Calculated properties

Formula, Case, Method, Remark, Isotropic ⁶⁷Zn hyperfine coupling [MHz], Principal ⁶⁷Zn hyperfine value (smallest in size) [MHz], Principal ⁶⁷Zn hyperfine value (middle in size) [MHz], Principal ⁶⁷Zn hyperfine value (largest in size) [MHz]
amorphous Ga-Zn oxide (Ga:Zn = 2:1), "Zn atom (neighbours O at 1.90, 2.01, 2.06 and 2.11 Å; nearest metal Ga at 2.73 Å; 2.24 Å from the defect) at an O vacancy (charge +1; the missing O was bonded to 2 Ga and 1 Zn; nearest metals Ga at 1.9 Å, Zn at 2.2 Å, Ga at 2.7 Å, Ga at 3.1 Å and Ga at 3.3 Å)", HSE06 on r2SCAN geometries, not checked against measurements; a learned potential made the glass; the isotropic part lacks core polarization; this form is never the stable one in HSE06, 13.0, 11.4, 12.7, 14.9